Simulation summary

crystal	space group	case	method	remark	result
Co7Pd2	P-62m	-	PBEsol	-	bulk modulus B0 218 GPa
Fe3Ni	Immm	on the lattice of Fe3Pt	PBEsol	-	atomic orbital magnetic moment (most magnetic element) 0.056 Bohr magnetons
triclinic C₁₂H₄I₄Se₂S₄	P1̄	at 8 GPa	BEEF-vdW	-	volume 14.5 Å3/atom
orthorhombic SnGe₃Se₃Te	Amm2	-1% biaxial strain in the (100) plane	HSE06	-	volume 24.6 Å3/atom
triclinic C₁₀H₈ClN₃	P1̄	-	rVV10	without LO-TO splitting	top zone-centre optical mode 3164 cm-1
GeBr4	C2/c	-	r2SCAN+D3(BJ)	-	me* 1.00 mₑ
In2AlBN4	Pm	-	LDA	-	hole effective mass mh* harmonically averaged over directions 0.392 mₑ
monoclinic RbInI₄O₁₂	C2	+0.5% biaxial strain in the (001) plane	PBEsol	-	volume 17.2 Å3/atom